DFT results

compound	space group	system	functional	589 nm refractive index calculated with the HSE06 hybrid functional	Δn at 589 nm (HSE06 bands)
ScSbO4	Cmmm	wavelength: 589	HSE06 hybrid DFT	1.94	0.138
La₂Pb₄O₇	P1̄	wavelength: 589	HSE06 hybrid DFT	2.17	0.092
WCs₂Se₂S₂	Pnma	wavelength: 589	HSE06 hybrid DFT	2.37	0.173